First-principles data

a-In–Ga–Zn–O with cation ratio In:Ga:Zn = 1:4:1, O atom (neighbours Ga at 1.82 Å (which has 4 O), Ga at 1.87 Å (5 O), Zn at 1.94 Å (4 O)), pristine structure from quench run 6, 1 eV line broadening, absolute energy scale set by the measured peak of ZnO by LAK with a full core hole on r²SCAN geometries (remark: not checked against measurements; a learned potential made the glass) => O K-edge absorption intensity at the top of peak 1 of 4 (as a cross section) 0.94 Mb, oxygen K-edge photoabsorption cross section at peak 2 of 4 0.81 Mb, O K-edge absorption cross section at the 3rd of 4 peaks 0.52 Mb, O K-edge absorption cross section at the 4th of 4 peaks 0.42 Mb
amorphous ternary oxide containing indium and gallium in a mole ratio of 1 to 2, O atom (bonded to 1 In and 2 Ga; 2.66 Å from the defect) at an O vacancy (charge +2; the missing O was bonded to 3 Ga; nearest metals Ga at 1.8 Å, Ga at 2.1 Å, Ga at 2.8 Å, In at 3.1 Å and Ga at 3.5 Å) by r²SCAN (remark: not checked against measurements; a learned potential made the glass; without the cell's charged background, about 0.2 eV higher per unit of positive charge; with the core hole its sign may differ) => initial-state ΔBE(O 1s) vs. the O mean in the defect-free film -0.43 eV, initial-state oxygen 1s core-electron binding energy minus that of the same atom without the defect 0.43 eV
amorphous ternary oxide containing gallium and zinc in a mole ratio of 1 to 5, O atom (bonded to 4 Zn; 2.92 Å from the defect) (the higher in coupling of 2 such) at an O vacancy holding one H (charge +1; as H on metal; the missing O was bonded to 5 Zn; nearest metals Zn at 1.9 Å, Zn at 2.3 Å, Zn at 2.3 Å, Zn at 2.4 Å and Zn at 2.7 Å) by HSE06 on r²SCAN geometries (remark: such values missed their lab check; a learned potential made the glass) => ¹⁷O NMR quadrupolar coupling parameter C_Q -3.09 MHz
reaction Rh(cod)(Cp)* → Rh(cod)* + (Cp)* on Rh(111) precovered with 7.6 O per nm², 1.57 nm² cell, cod: 1,5-cyclooctadiene by RPBE//rev-vdW-DF2 (remark: the layer rearranges into a higher form than its reference, and a lower one may exist; the layer has a lower arrangement that the search missed; the search may have missed a lower arrangement of the layer; the path may rise further; only an estimate, as no saddle converged; the reactant is unbound in this method, so this means little) => ETS − EIS, with the adsorbed reactant as initial state 0.85 eV
Sc-doped stepped Ru(10-15) (one dopant atom on the Ru site 3.9 Å below the surface) by RPBE on rescaled rev-vdW-DF2 geometries (remark: the same calculation in rev-vdW-DF2 missed its lab check on pure metals) => substitutional formation energy E_form (Sc supplied by solid scandium, Ru removed to solid ruthenium) -0.44 eV
(0001) surface of α-quartz SiO₂ with 9.7 geminal silanols per nm², after 9.7 OH/nm² have been substituted by Cl, one impact of a neutral 50 eV Ar atom, normal incidence at 0 K, aimed 0.1 Å off the highest Si, the path missing an Cl 1.5 Å above the top by 1.31 Å and a top-level Si by 0.10 Å, z measured downward from the host's highest atom, negative above it by r²SCAN molecular dynamics (remark: one trajectory, not a mean) => potential energy change at 207.8 fs 25.79 eV, potential energy change at 499.3 fs 16.67 eV
pristine RuAl(110), ordered monolayer of the thiol C12H10S (R-SH → RS* + ½ H2, R = biphenyl-4-yl) by BEEF-vdW on rev-vdW-DF2 geometries (remark: this kind of calculation missed its lab check; r2SCAN+rVV10's magnetism here may be an artefact; at one density or more, a ring has leant over, and binds through its carbons) => most favorable packing density by energy per molecule (3.19 or 3.99) 3.99 molecules/nm²
bare Cu(111), O atom (in C5O5W; bonded to C; one of 5 alike) of the adsorbed product of the step W(CO)6 → W(CO)5* + CO*, coverage 1.14 per nm² by r²SCAN+rVV10 (remark: the product may have lower forms) => internuclear distance of the oxygen-carbon bond 1.15 angstrom, perpendicular height above the outermost heavy atom of the adsorbate-free substrate 2.8 angstrom
tetragonal rutile SnO₂, phosphorus at the oxygen position by HSE06 (remark: an unsure finite-size correction; the host's gap may be too narrow; not checked against measurements) => (7+/5+) transition level above the valence band 0.98 eV, (7+/5+) transition level below the conduction band 1.88 eV
a-In–Ga–Zn–O with cation ratio In:Ga:Zn = 2:1:2, O atom (neighbours Ga at 1.83 Å (which has 4 O), Zn at 1.93 Å (5 O), In at 2.27 Å (6 O); H at 2.24 Å; 2.24 Å from the defect) at an O vacancy with one H 2.9 Å away (charge -1; as H on metal; the missing O was bonded to 2 Ga and 1 Zn; the metals nearest to the vacant site are In at 2.1 Å, In at 2.1 Å, Zn at 2.2 Å, Zn at 3.3 Å and Ga at 3.4 Å) by r²SCAN (remark: such values missed their lab check; a learned potential made the glass; it may ionize in a larger cell; metals trap two of the electrons, and in HSE06 such forms are almost never as stable as charge +1; includes a lasting rearrangement of the glass) => ¹⁷O NMR quadrupolar coupling parameter C_Q 5.00 MHz, quadrupolar asymmetry parameter ηQ 0.14
H at an interstitial site in amorphous In-Sn-Zn oxide (In:Sn:Zn = 1:1:1 at. ratio), N = 150 atoms, sample 1 by HSE06 (relaxed in HSE06) (remark: a learned potential made the glass; not checked against measurements; the RPA puts such levels lower in energy) => thermodynamic transition level (+1/-1) below EC (most favorable site per charge state, only hydride configurations at q = -1) -1.32 eV, CTL (+1/-1) depth from the CBM, most stable site at each charge -0.99 eV
Al-doped CdTe (F-43m, 2.3×10²⁰ cm⁻³, 1.56% of Cd sites substituted), ordered neutral dopants, r2SCAN+rVV10 lattice parameters of the pristine host, spin-orbit coupling neglected by TASK on r²SCAN geometries (remark: the same calculation in HSE06 missed its lab check) => EF − E_VBM 2.607 eV, shift of the absorption edge to higher energy 0.696 eV, optical effective mass of the conduction electrons 0.299 m_e, ħω_p 1.02 eV
elementary step Al(CH₃)₂Cl* → Al(CH₃)Cl* + CH₃* on Al₃Sc(111) (Al/Sc termination) precovered with 8.6 CH₃ per nm², surface cell area 1.16 nm² by rev-vdW-DF2 => breaking Al-C bond distance at the TS 2.30 angstrom, rigid-slab imaginary frequency at the first-order saddle point, given as a positive number 258 cm⁻¹, net charge on the adsorbate at the saddle point (Bader partitioning) -0.70 e, ZPE correction to Ea,fwd -0.01 eV
RhCl₂* on Al/Rh-terminated RhAl(110) precovered with 7.9 CH/nm², surface cell area 1.01 nm² by optB88-vdW//rev-vdW-DF2 (remark: the same calculation in rev-vdW-DF2 missed its lab check on clean surfaces; the surface itself rearranges; the search may have missed a lower arrangement of the layer) => formation energy (reference species: Rh(s), HCl(g), H₂(g)) -3.08 eV, coverage-induced change in adsorption energy from the clean surface (positive if weaker) -1.30 eV
double-layer WSSe with AbA BcB stacking order and Se-terminated outer surfaces (planes Se, W, S, S, W, Se), under +4% biaxial strain, stacking listed bottom to top, anions in uppercase by r²SCAN+rVV10 (remark: not checked against measurements) => electron transfer from the bottom layer to the top layer 2.42 ×10¹² cm⁻²
cubic diamond (C), sulfur-vacancy complex (V_C–S_C), charge -1, spin 1/2, about D3d symmetry, nucleus: C with 4 C at 1.54 to 1.56 Å, 3.13 Å from the atom with the most spin, mean of 6 alike by PBEsol on HSE06 geometries => carbon-13 contact hyperfine coupling 7.12 MHz, dipolar ¹³C hyperfine coupling constant T (A∥ = a_iso + 2T) 1.95 MHz, site spin magnetisation (Voronoi-cell integration) 0.017 electrons
amorphous In-Ga-Zn oxide (In:Ga:Zn = 4:1:1), O atom (bonded to 4 In; 2.80 Å from the defect) at an O vacancy (charge 0; the missing O was bonded to 4 In; nearest metals In at 1.8 Å, In at 2.0 Å, In at 2.4 Å, In at 2.7 Å and In at 3.6 Å) by r²SCAN (remark: such values missed their lab check; a learned potential made the glass; it may ionize in a larger cell) => ¹⁷O NMR quadrupolar coupling parameter C_Q -3.86 MHz, quadrupolar asymmetry parameter ηQ 0.80
(B, Y)-codoped AlN in the rocksalt structure (4.17% and 4.17% of cation sites, respectively), cell and ions relaxed to zero stress, single Al₄₄B₂Y₂N₄₈ SQS cell by r²SCAN+rVV10 (remark: not checked against measurements) => a 4.092 angstrom
ZnO(0001) (wurtzite, hydroxylated, 5.6 bridging OH/nm²), surface Zn atom (bonded to 4 O; 1.3 Å below the adsorbate-free surface's top heavy atom) beside adsorbed atomic O, areal coverage of 0.92 per square nanometer by r²SCAN ΔSCF on r²SCAN+rVV10 geometries (remark: the slab has an unscreened polarization field; the slab's own field lowers the top's lines by roughly 0.2 eV against the substrate's; its calibration, in a metal, may not carry over; a bond of the surface opens) => Zn 2p3/2 core ionization energy (relative to the vacuum level of the surface with no adsorbate, calibrated using one experimental peak) 1024.79 eV
aqueous cleavage of the Ge-O bond of Ge(GeH3)3-OGeH3 (a cluster model of germanium's native oxide) by F⁻, associative pathway, 3 additional explicit waters, etchant concentration 1 mol/L by LC-ωPBE-D3(BJ)/SMD//B3LYP-D4 (remark: this method missed its lab check; rough, as its top isn't a saddle) => free energy of activation ΔG_act (25 °C, max. rise from reactants or any prior minimum) 90.0 kJ/mol, decadic logarithm of the Eyring–Polanyi rate per bond in s⁻¹ at 25 °C with etchant at 1 mol dm⁻³ -3.0
quartz-type GeO₂, magnesium at the germanium position, charge +1, spin 3/2, about C2 symmetry, nucleus: Ge with 4 O at 1.73 to 1.75 Å, 4.03 Å from the atom with the most spin, mean of 2 alike by HSE06 (remark: a lower, rearranged state exists; the ground state is unsure; the isotropic part lacks core polarization) => ⁷³Ge hyperfine principal value A1 (ordered by increasing magnitude) 4.62 MHz, ⁷³Ge A-tensor principal component (second largest in magnitude) 4.69 MHz, principal component of A(⁷³Ge) with the largest absolute value 4.75 MHz
a-In–Ga–Zn–O with cation ratio In:Ga:Zn = 3:1:1, In atom (bonded to 6 O; 3.52 Å from the defect) at an O vacancy holding one H (charge -1; as H on metal; the missing O was bonded to 2 In and 2 Zn; nearest metals Zn at 1.7 Å, In at 2.2 Å, Zn at 2.3 Å, In at 2.6 Å and Zn at 3.7 Å) by r²SCAN (remark: such values missed their lab check, which had only other elements; a learned potential made the glass; it may ionize in a larger cell; metals trap two of the electrons, and in HSE06 such forms are almost never as stable as charge +1; the sign means little, as η is near 1) => ¹¹⁵In quadrupole coupling C_Q (eQV_zz/h) 178 MHz, quadrupolar asymmetry parameter ηQ 0.95
V_Ge near the interface of HfO₂-capped SiO₂ on Si₀.₇₅Ge₀.₂₅(001) strained to Si, 7.3 Å into the Si₀.₇₅Ge₀.₂₅ from interface 4, the lower (001) face of Si₀.₇₅Ge₀.₂₅ against SiO₂, site bonded to 1 Ge + 3 Si by TASK (remark: one site in one model; shallow levels aren't counted; the defect moves or rebonds away from this site) => most stable defect charge state with the Fermi energy at the valence-band maximum of Si₀.₇₅Ge₀.₂₅ 0.00 e, stable charge q at the Si₀.₇₅Ge₀.₂₅ conduction-band edge Fermi level position -2 e
Si (space group Fd-3m), interstitial gold atom at a 90° Shockley partial dislocation, Burgers vector 1/6⟨112⟩, line along ⟨110⟩, glide plane (111), core structure: glide set, with the double-period reconstruction, one defect per 15.4 Å of line by r²SCAN => nearest-neighbor distance of Au at the dislocation core, charge state +1 2.42 angstrom, net atomic charge of Au at the dislocation core from Löwdin population analysis, charge state +1 0.66 e, distance from the dislocation core center to the most stable site, q = +1 1.6 angstrom, excess Voronoi volume of its most stable site in the clean dislocation core, for charge state +1 1.7 %
Ti_5 cluster on the clean distorted cubic TaN(100) surface, most stable structure located, not reacted with the substrate by r²SCAN+rVV10 (remark: this method missed its lab check; the intact adatom is only metastable; a larger cell may hold a lower, longer shape; rests on an intact structure that is metastable against reacting with the surface; the slab's magnetism may be an artefact; a soft, vacancy-free slab, unlike the real crystal) => energy per atom to break the cluster up completely into isolated adatoms on the surface 0.89 eV, E_detach (one atom to an isolated adatom) 0.98 eV
Ti(CH3)2Cp2 adsorbed on Si-terminated C54-TiSi2(111) precovered with 2.8 (Cp) per nm², surface cell area 1.82 nm² by RPBE//rev-vdW-DF2 (remark: the same calculation in rev-vdW-DF2 missed its lab check on clean surfaces) => adsorbate binding energy (negative = attractive) 0.84 eV, coverage-induced change in adsorption energy from the clean surface (positive if weaker) 0.48 eV
gaseous TeCl(NCO), name: chloro(isocyanato)tellurium by binary-encounter-Bethe (BEB) theory on G0W0 levels//ωB97X-D3(BJ) (remark: not checked against measurements) => electron energy at which the ionization cross section peaks 72 eV
ferroelectric orthorhombic HfO₂, yttrium-tantalum pair (Y_Hf–Ta_Hf), charge state -1, total spin 1/2, approximate point group C1 by PBEsol on HSE06 geometries (remark: the electron may be partly the host's own) => total net spin on hafnium atoms 0.13 electrons, total net spin on oxygen atoms 0.27 electrons, total net spin on tantalum atoms 0.60 electrons, total net spin on yttrium atoms 0.00 electrons
InP, silicon-oxygen pair (Si_In–O_P), charge +2, Cs symmetry, local vibrational mode: the highest of 7 found about its light atoms, mainly a stretch of Si-O by r²SCAN (remark: the defect has a further local mode, which wasn't calculated) => kinetic energy distribution (KED) fraction for the O atom in the defect 0.63, kinetic energy distribution (KED) fraction for the Si atom in the defect 0.37, tilt of the defect O atom's oscillation direction away from ⟨111⟩ 11 °
gaseous MgCp(vinyl), name: (cyclopentadienyl)(vinyl)magnesium by G0W0@ωB97X-D3(BJ)//ωB97X-D3(BJ) => IE of occupied level 1, numbered from the top with degenerate levels merged 9.0 eV
monoclinic HfO2(010) between TiN(001) electrodes with 3.7 more O per nm², La on Hf's site (2.8 Å into the monoclinic HfO2(010) from the electrode's outer plane; nearest its centre are La at 0.0 Å, O at 2.3 Å and O at 2.3 Å) in a stack by PBEsol on r²SCAN geometries (remark: atoms' shifts narrowly missed their lab check; one small model of the interface) => defect-induced Hf 4f BE shift in the initial-state approximation (one atom, 3.5 Å from the defect center) -0.19 eV, defect-induced O 1s BE shift in the initial-state approximation (one atom, 3.6 Å from the defect center) -0.20 eV, defect-induced Ti 2p BE shift in the initial-state approximation (one atom, 3.6 Å from the defect center) -0.06 eV, defect-induced Hf 4f BE shift in the initial-state approximation (one atom, 3.6 Å from the defect center) -0.10 eV
Al-doped cubic ZnS (F-43m) with 6.25% of the Zn sites substituted (1.6×10²¹ cm⁻³), periodic dopants in charge state q = 0, undoped lattice parameters from r2SCAN, w/o SOC by TASK on r²SCAN geometries (remark: the same calculation in HSE06 missed its lab check) => calculated energy gap change due to doping, between the band edges of host character 0.002 eV